MnFe3Si2 in P-3m1 by DFT (r2SCAN) → energy of formation -0.21 eV/atom
9R-silicon carbide in R3m, No. 160 by DFT (PBE) → energy of formation -0.20 eV/atom; vs lab value: SiC (β, cubic, F-43m): formation enthalpy -0.338 eV/atom (298 K)
ReZnCl<sub>6</sub> in Fm-3m, No. 225 by DFT (r2SCAN) → energy of formation -0.81 eV/atom
Cu<sub>3</sub>Gd<sub>2</sub>Li<sub>15</sub> in P4/mmm, No. 123 by DFT (r2SCAN) → energy of formation -0.01 eV/atom